Simulation summary

1. Li$_4$GaTiSi$_2$O$_8$(PO$_4$) in Cc: DFT-r2SCAN net moment 0.00 μB per atom
2. D03 Ta3W in Fm-3m: DFT-PBEsol density 17.70 g/cm³, energy above competing phases 17 meV/atom, states at Fermi level 0.99 per eV per atom
3. Y$_{10}$Ga$_3$Si$_3$ in P$\bar{6}$2m: r2SCAN+rVV10 net moment 0.02 μB per atom
4. HoCoSi in Pnma, (101) facet, no spin: DFT-r2SCAN work function 2.91 eV
5. Sr$_2$GaSi in Amm2, (100) facet: RPBE adsorption energy of CO by RPBE -1.32 eV
6. Cs$_3$Te$_{22}$ in I4/m: r2SCAN+rVV10 elongation of the equilibrium shape 1, flatness of the equilibrium shape 1.045, share of the equilibrium shape on its main form of face 47 %, mean surface energy of the equilibrium shape 0.25 J/m², formation energy of a 5 nm particle -0.202 eV per atom, sphericity of the equilibrium shape 0.93
7. Cu3Nb2O8 in P-1, (01-1) surface: r2SCAN+U surface energy 0.79 J/m²
8. LaYMn$_4$Si$_4$ in P4/mmm: DFT-r2SCAN largest atomic moment 3.39 μB, magnetisation 0.00 T, size of the spin polarisation at Fermi level 0.00 %, lead of parallel spins over the best other order -106 meV per magnetic atom
9. CaY$_2$O$_4$ in Fd$\bar{3}$m: DFT-r2SCAN volume 15.8 Å³ per atom
10. triclinic CuV$_2$O$_6$: r2SCAN+U+rVV10 volume 10.7 Å³ per atom
11. ilmenite CdSnO$_3$: DFT-HSE06 computed least direct gap 2.91 eV, computed band gap with spin-orbit coupling 2.84 eV, density 7.14 g/cm³, energy above competing phases 5 meV/atom [observed: band gap 3.07 eV (ilmenite); CdSnO3 (perovskite type, Pnma): density 7.615 g/cm³ (X-ray cell volume)]
12. Rb$_3$AlO$_3$ in C2/m: DFT-r2SCAN density 4.04 g/cm³, energy above competing phases -62 meV/atom, cohesive energy 4.15 eV/atom